First-principles data

| formula | symmetry | theory | hyperbolic bandwidth [eV] | average interband ε₂ between 800 and 2500 nm |
|---|---|---|---|---|
| tetragonal Th2Ga | I4/mcm | r²SCAN | 0.00 | 73 |